Simulation summary

HSE gives Bi4O4TeS (P2/m, monoclinic) (remark: without spin-orbit coupling) a theoretical bandgap of 0.23 eV.

r²SCAN predicts that tetragonal SiS2 (I-42d) has a theoretical bandgap of 3.54 eV.

r²SCAN+U predicts that V4WO9 (P-1) has a theoretical bandgap of 1.07 eV.

HSE gives BaSrAuP (F-43m, cubic) a theoretical bandgap of 0.96 eV.

HSE predicts that Sb8O8BrCl3F4 (P1, triclinic) has a theoretical bandgap of 3.89 eV.

r²SCAN+rVV10 predicts that AgZnInTe3 (Cm, monoclinic) has a theoretical bandgap of 0.55 eV.

HSE predicts that Cs2Pd3PtSe6 (R-3m, rhombohedral) has a theoretical bandgap of 1.98 eV.

Experimentally, PbSeO3 (P21/m) has a band gap of 3.17 eV. G0W0 with spin-orbit coupling gives PbSeO3 (P41, tetragonal) a theoretical bandgap of 4.75 eV.

HSE predicts that RbNaAl2(CN2)4 (P21212, orthorhombic) has a theoretical bandgap of 4.54 eV.

In experiments on Li3Bi (Fm-3m), the band gap is 0.7 eV (thermal gap). HSE predicts that cubic Li3Bi (Fm-3m) has a theoretical bandgap of 0.81 eV.

r²SCANh predicts that ScNb3O6 (P63/mcm) has a theoretical bandgap of 1.65 eV.

HSE predicts that CuSn2SbTe4 (R3m, rhombohedral) has a theoretical bandgap of 0.25 eV.